Formula  System  Functional  Remark  Result
adsorbed H atom on Cl-precovered Rh(211), Cl precoverage 5.6 × 10¹⁴ cm⁻²  cell cross-section 1.07 nm^2  rev-vdW-DF2  -  d(H_ads–Rh_surf), shortest 1.73 Å
Si3H8 adsorbed on Si-terminated MnP-type RhSi(011) (axes b < a < c) precovered with 10.1 F per nm²  1.58 nm² cell  rev-vdW-DF2  the surface itself rearranges; the layer rearranges into a lower form than its reference; the layer has a lower arrangement that the search missed; may include a further rebuilding of the surface  d(H_ads–Rh_surf), shortest 1.88 Å; largest Si-H bond length inside the adsorbate 1.58 Å; d_max(Si-Si) within the adsorbate 2.36 Å